Simulation summary

Within DFT (LDA), Ni₂CoFeB₄ (space group #25) (Pmm2 ordering, 40% unlike pairs) (remark: doubtful: it includes the strain energy of another functional's geometry) is found to have an energy relative to the Pmm2 order with 60% unlike pairs of -2.996 meV/atom.